Q: What does HSE give for a defect pair of a Si-on-C antisite and a substitutional vanadium impurity at the Si site in 4H-SiC (P6$_3$mc) (4H polytype, charge +2, spin 1/2, on the hexagonal site of C and the hexagonal site of Si, about Cs symmetry, nucleus: Si with 4 C at 1.86 to 1.93 Å and 1 V at 2.64 Å, 2.64 Å from the atom with the most spin) (remark: the isotropic part lacks core polarization)?
A: The isotropic ²⁹Si hyperfine coupling a is -7.02 MHz and the axial ²⁹Si hyperfine coupling b (A∥ = a + 2b) is 0.33 MHz.